Calculated properties

Crystal  Space group  System  Functional  Remark  Result
Ga₃AlBAs₅  #44  (100) slab, film thickness 5.8 Å  MACE-MPA-0+D3(BJ) (machine-learned potential)  -  γ_surf 0.80 J m-2
Ta₅TiIn₂ intermetallic  #139  -  PET-OMAD-S (machine-learned potential)  -  atomic volume 18.2 Å3/atom
Ba2Pt2In  C2/c  (100) surface, 10.1 Å film  r2SCAN  -  DOS within ~0.2 eV of EF 0.532 states/eV per atom
Ga₇N₃Sb₂As₂  #1  -  PBEsol  -  atomic volume 18.1 Å3/atom
MgZr2Sn  I4/mmm  neutral Zr-on-Mg antisite, 36-atom cell  r2SCAN  -  DOS within ~0.4 eV of EF 0.633 states/eV per atom
iridium nickel germanide (IrNi₃Ge₂)  #26  neutral Ni vacancy (4-fold site), 24-atom cell, chemical potentials of the pure elements  optB88-vdW  doubtful: it includes the strain energy of another functional's geometry  formation enthalpy 0.15 eV
MnPd4Cu4  I4/mmm  -  PBEsol+DMFT  -  maximum dynamically screened moment of a d shell in the paramagnetic state 3.906 Bohr magnetons; max. d-shell μ_inst 4.003 Bohr magnetons
Zr₂NbVO₈F₂  #8  -  WC  doubtful: it includes the strain energy of another functional's geometry  enthalpy of formation -3.02 eV per atom
Mo  Im-3m  -  OFR2  -  DOS within ~0.4 eV of EF 0.680 states/eV per atom
hafnium platinum aluminum antimonide (Hf₂Pt₂AlSb)  #43  -  r2SCAN  -  unit-cell parameter a 8.860 Å; unit-cell parameter b 8.866 Å; unit-cell edge length c 12.53 Å
TiNb₅Mo₆ intermetallic  #71  (001) slab, film thickness 6.8 Å  vdW-DF3-opt2  -  workfunction 4.86 eV
zirconium carbide (Zr₃C₂)  #166  neutral C vacancy, C-rich environment, 35 atoms per supercell  PET-OMAD-S (machine-learned potential)  -  formation enthalpy 2.20 eV
GeS2  P42/nmc  Si substituting for Ge, 1 in 8  r2SCAN+D3(BJ)  -  unit-cell parameter a 3.460 Å; unit-cell edge length c 11.03 Å; average nearest-neighbor distance at the 4-coordinate dopant site 2.152 Å; relative change in volume per atom -0.710 %
chromium cobalt boride (Cr₂CoB₂)  #127  (101) slab, film thickness 5.2 Å  HISS  doubtful  computed E_gap 0.41 eV
4H-Ge  P63/mmc  Te substituting for Ge (site 2 of 2), 1 in 72  HSE06  doubtful: it includes the strain energy of another functional's geometry  substitutional energy 1.68 eV
Ra₂AsI  #166  (112̄0) slab, film thickness 9.8 Å  r2SCAN  -  γ_surf 0.50 J m-2